DFT results

vdW-DF-cx gives tetragonal BiNaO2 (P4mm) an electron effective mass m* of 0.35 mₑ.